Calculated properties

r²SCAN gives a tungsten-on-hafnium substitution next to the oxygen vacancy in baddeleyite-type HfO2 (at the O site with 3 Hf neighbors (average distance 2.08 Å), spin moment 2 μB in the -2 charge state and 1 μB in the -3 charge state) (remark: the spin is unsure; the host also self-traps holes; such energies were too low in their lab check) a vertical emission energy if radiative (hole capture at charge -3) of 3.44 eV. r²SCAN gives Se on O's site in β-Ga2O3 [C2/m] (threefold (two octahedral Ga neighbors) O site, charge +2, Se relaxed off the site) a distance from Se to Ga (the 3rd nearest Ga among the neighbors of Se and of its starting site) of 2.70 Å and a stretching force constant between Se and Ga (the 3rd nearest Ga among the neighbors of Se and of its starting site) of 2.2 eV/Å². r2SCAN ΔSCF on r2SCAN+rVV10 geometries predicts that a Cl atom (in Cl2W; bonded to W) of reacted WCl6 (split into Cl2W (on Mo) and 4 × Cl (on Mo)) on uncovered (110) face of molybdenum (0.89 nm⁻² coverage) (remark: not checked against measurements; other products may be lower) has a core-level Cl 2p3/2 binding-energy shift (relative to Cl bonded to W in gaseous WCl6, after adding the adsorbate-free surface's work function) of -2.63 eV, an initial-state part of the Cl 2p3/2 shift (relative to Cl bonded to W in gaseous WCl6, after adding the adsorbate-free surface's work function) of -0.87 eV and a final-state (screening) part of the Cl 2p3/2 shift (relative to Cl bonded to W in gaseous WCl6, after adding the adsorbate-free surface's work function) of -1.76 eV. r2SCAN on r2SCAN+rVV10 geometries predicts that a Cl atom (bonded to Mo, and to 3 Ta of the surface; one of 4 alike) of intact adsorbed MoCl5 on uncovered (110) face of tantalum (0.81 nm⁻² coverage) (remark: at best metastable, as a reacted form is lower) has a Bader charge of Cl (ground state) of -0.69 e, a Bader charge of Cl (with the core hole, counting its charge) of -0.17 e and an adsorbate's gain of Bader electrons with the core hole (which overstates the charge transfer) of 0.62. r2SCAN+rVV10 with PBEsol's Born charges and ε∞ gives rock-salt MgO with 1 Sc for Mg and 1 Li for Mg in 16 formula units (lowest arrangement found, stress-free, space group I4/mmm, pseudocubic axes a ≤ b ≤ c, single domain at 0 K and fixed strain) (remark: not checked against measurements; r2SCAN+rVV10 misses the rise in permittivity seen in real (Be,Mg)O films) a permittivity between fields of ±1 MV/cm (along c) of 10.7, a polarization induced by 1 MV/cm (along c) of 0.86 μC/cm² and an energy density stored at 1 MV/cm (along c) of 0.43 J/cm³. HISS predicts that a platinum-on-titanium substitution in rutile TiO2 [P4_2/mnm] (total magnetization (μB): 0 for q = 0, 1 for q = -1) (remark: depends on the cell's size; such values missed their lab check) has a vertical photoionization energy (electron release from charge -1) of 1.83 eV. r²SCAN gives an O atom (bonded to 3 In and 1 Zn; to 4 In and 1 Zn without the defect; 2.77 Å from the defect) at an O vacancy holding one H (charge -1; as H on metal; the missing O was bonded to 4 In; nearest metals In at 1.5 Å, In at 2.1 Å, In at 2.2 Å, In at 2.5 Å and Zn at 3.7 Å) in amorphous In-Ga-Zn oxide (In:Ga:Zn = 5:1:6) (remark: such values missed their lab check; a learned potential made the glass; it may ionize in a larger cell; metals trap two of the electrons, and in HSE06 such forms are almost never as stable as charge +1) a quadrupole coupling C_Q of ¹⁷O of 2.17 MHz and a field-gradient asymmetry η of 0.13. r2SCAN+rVV10 predicts that a vacuum-separated HfO2 (111) slab containing 6 cation planes and constructed from the non-centrosymmetric orthorhombic structure (space group Pca2_1) (polar axis c, with 1 × (OH⁻ added on the positive face and H⁺ added on the negative face), doped with 1 La for Hf and 1 interstitial H per 45 Å² cell, dopants in the outermost cation layer at the polarization's positive face) (remark: not checked against measurements; includes a lasting rearrangement of the host; sensitive to the arrangement of H) has a change on doping in the vacuum-level step (polarization's positive face minus polarization's negative face) of -0.74 eV. r2SCAN+rVV10 gives (Mg, Ti)-codoped w-AlN with Mg on 16.7% and Ti on 16.7% of cation sites ((0001) film, -2% biaxial strain, one Al32Mg8Ti8N48 SQS, lowest-barrier unconstrained switching path found, 48 f.u.) a volume per cation site (at the transition state) of 21.79 Å³, a c/a ratio (at the transition state) of 1.654 and a theoretical band gap (at the transition state) of 1.84 eV. r2SCAN ΔSCF gives Al on C's site next to Mg on C's site in C [Fd-3m] (charge -1, atom: Al with 6 C at 1.87 to 2.27 Å and 1 Mg at 2.19 Å, part of the defect) (remark: such values missed their lab check, which had only other elements; one k-point can split like atoms by about 0.3 eV) a core-level Al 2p binding-energy shift (relative to Al on C's site at charge -1) of 0.99 eV, an initial-state part of the Al 2p shift (relative to Al on C's site at charge -1) of 1.11 eV and a final-state (screening) part of the Al 2p shift (relative to Al on C's site at charge -1) of -0.12 eV. PBE0-D3(BJ)/SMD//B3LYP-D4 gives the cleavage of the Sc–N bond by aqueous HF2⁻ in the Sc(OH)F(H2O)-NHSc(OH)2(H2O) cluster model of ScN (3 additional explicit waters, etchant concentration 1 mol/L, via initial coordination of the entering group to the metal) (remark: this method missed its lab check; includes the metal's uptake of water; the metal may hold too few waters; forms with a further bridge, which can be much lower, were left out) a Gibbs energy of the product complex relative to the separated reactants (25 °C) of -181.8 kJ/mol. HSE06 gives an aluminum-on-silicon substitution next to a tin-on-silicon substitution in α-quartz SiO2 (charge +1, spin 1, about C1 symmetry, nucleus: Si with 4 O at 1.59 to 1.68 Å, 4.39 Å from the atom with the most spin) (remark: HSE06, which gave the structure, may spread the hole too far; the isotropic part lacks core polarization) a principal ²⁹Si hyperfine value (smallest in size) of 13.4 MHz, a principal ²⁹Si hyperfine value (middle in size) of 14.1 MHz and a principal ²⁹Si hyperfine value (largest in size) of 14.8 MHz. r2SCAN on r2SCAN+rVV10 geometries predicts that a C atom (bonded to H and 2 C; one of 5 alike) of intact adsorbed aniline on bare zinc-blende ZnS(110) (0.82 nm⁻² coverage) has a Bader charge of C (ground state) of 0.02 e, a Bader charge of C (with the core hole, counting its charge) of -1.25 e, an adsorbate's gain of Bader electrons with the core hole (which overstates the charge transfer) of 0.15 and a range of the initial-state C 1s shifts over the like atoms (highest less lowest) of 0.23 eV. ωB97M-V/C-PCM//B3LYP-D4 gives Si-O cleavage by aqueous HO2⁻ (O-O bond preserved) in a Si(OH)F2-OSi(OH)3 cluster representing SiO2 (plus 3 explicit H2O, etchant conc. 1 M, proceeding associatively) (remark: this method missed its lab check; in ωB97M-V/SMD it lies below a neighboring minimum, so is no barrier from that side) a Gibbs energy of the fourth transition state relative to the separated reactants (Si-O breaks, 25 °C) of -9.5 kJ/mol. HSE06 on r2SCAN geometries predicts that an H atom (neighbours In at 1.92 Å (which has 4 O), In at 2.03 Å (5 O); nearest O at 2.73 and 2.90 Å) at an O vacancy holding one H (charge +1; as H on metal; the missing O was bonded to 3 In and 1 Zn; nearest metals In at 2.2 Å, In at 2.3 Å, Zn at 2.5 Å, In at 2.6 Å and Ga at 3.3 Å) in amorphous indium gallium zinc oxide with an atomic ratio of In:Ga:Zn = 4:1:1 (remark: such values missed their lab check, which had only other elements; a learned potential made the glass) has a quadrupole coupling C_Q of ²H of 0.030 MHz and a field-gradient asymmetry η of 0.84. TASK on r2SCAN+rVV10 geometries predicts that a shorted capacitor of monoclinic (P21/c) ZrO2 (001) between O-ended RuO2(100) electrodes (8 cation planes thick, clamped to the polar phase's lattice, twofold axis a along the polar phase's long axis, rutile RuO2 strained to fit the film, abrupt single-domain model) (remark: not checked against measurements; an electrode reconstructed) has an out-of-plane electric field in the film (magnitude) of 0.0 MV/cm. ωB97X-D3(BJ) gives the reactant complex of the gas-phase insertion Mo((CH3)3CN)2Cl2 + SiCl2 → Mo((CH3)3CN)2(SiCl3)Cl (calculated as a singlet) a Mo-Cl distance (bond that the reaction breaks) of 2.48 Å, a Mo-Cl Mayer bond order (bond that the reaction breaks) of 0.58, a Mo-Si distance (bond that the reaction forms) of 3.60 Å, a Mo-Si Mayer bond order (bond that the reaction forms) of 0.02, a Si-Cl distance (bond that the reaction forms) of 2.32 Å and a Si-Cl Mayer bond order (bond that the reaction forms) of 0.65. LAK ΔSCF on r2SCAN geometries gives an O atom (neighbours In at 2.00 Å (which has 5 O), In at 2.09 Å (5 O), In at 2.13 Å (6 O)) in amorphous In-Ga-O with In:Ga = 2:1 (quenched structure 7, no defects) (remark: not checked against measurements; a learned potential made the glass) a core-level O 1s binding-energy shift (relative to its element's mean in the defect-free film) of -0.54 eV. r2SCAN+rVV10 predicts that the reaction B2H6(g) → BH3* + BH3(g) (dissociative adsorption; one BH3 stays on the Ge atom) at the two atoms of one dimer (bare Ge and bare P) on otherwise H-covered Ge(001)-2×1 (2.56 nm² cell) has a zero-point correction to the adsorption energy before reaction of 0.03 eV and a zero-point correction to the reaction energy (from the separated reactants to the separated products) of -0.24 eV. r²SCAN predicts that an O atom (bonded to 1 Ga and 3 Zn; 3.72 Å from the defect) at interstitial H (charge -1; as H on metal; nearest metals Ga at 1.6 Å, Zn at 1.8 Å, Ga at 3.0 Å, Ga at 3.1 Å and Ga at 3.2 Å) in amorphous Ga-Zn-O with Ga:Zn = 2:1 (remark: such values missed their lab check; a learned potential made the glass; usually not the lowest form at this charge; includes a lasting rearrangement of the glass; the sign means little, as η is near 1) has a quadrupole coupling C_Q of ¹⁷O of -3.24 MHz and a field-gradient asymmetry η of 0.90. LDA predicts that Hf0.5Zr0.5O2 (polar orthorhombic Pca2₁) doped with Mg on 6.25% of the cation sublattice and charge-balanced by vacancies on 3.12% of O sites (film orientation (001), biaxial strain +2%, one Hf15Zr15Mg2O62 SQS, switching path: uniform, via Pbcm, oxygen through the cation planes) (remark: not checked against measurements) has a switching barrier of 148.0 meV per formula unit, an energy of the reversed state relative to the start, with the dopants left in place of 19.6 meV per formula unit and a spontaneous polarization (half the charge switched along c) of 69.0 μC/cm². r²SCAN gives an yttrium-on-hafnium substitution in HfB2 [P6/mmm] a Bader charge of Y of 1.53 e, a magnetic moment of Y of 0 μB, a relaxation volume of 5.5 Å³, a shortest Y-B distance of 2.55 Å and a shortest Y-Hf distance of 3.14 Å. HSE06 on r2SCAN geometries gives an O atom (bonded to 3 In at 2.07 to 2.14 Å) in amorphous In-Zn-O with In:Zn = 1:1 (quenched structure 6, no defects) (remark: such values missed their lab check; a learned potential made the glass) a quadrupole coupling C_Q of ¹⁷O of 5.43 MHz. G0W0@ωB97X-D3(BJ)//ωB97X-D3(BJ) predicts that gaseous MoCp2Me (name: bis(cyclopentadienyl)(methyl)molybdenum) (remark: not checked against measurements) has a binding energy of occupied level 13 (counted from the highest, with levels of like energy grouped) of 13.2 eV, a binding energy of occupied level 14 (counted from the highest, with levels of like energy grouped) of 13.6 eV, a binding energy of occupied level 15 (counted from the highest, with levels of like energy grouped) of 13.9 eV, a binding energy of occupied level 16 (counted from the highest, with levels of like energy grouped) of 14.1 eV, a binding energy of occupied level 17 (counted from the highest, with levels of like energy grouped) of 17.5 eV and a binding energy of occupied level 18 (counted from the highest, with levels of like energy grouped) of 18.0 eV.